Q: What does rev-vdW-DF2 give for Sn in place of one Si atom 2.5 Å below the Ni/Si-terminated NiSi(111) surface (axes b < a < c)?
A: The Sn z-coordinate relative to the top atoms of the clean slab (positive towards vacuum) is -2.30 angstrom, the off-center displacement of Sn is 0.19 angstrom, the closest tin–nickel contact distance is 2.45 angstrom, the closest tin–silicon contact distance is 2.81 angstrom, the partial charge on Sn from Bader analysis is 0.56 e and the Δr$_{max}$ (host atoms) is 0.42 angstrom.